CF₃(ads) on Rh(111) | rev-vdW-DF2 | shortest bond from adsorbate C to surface Rh 2.04 Å | F-C bond length within the adsorbate 1.37 Å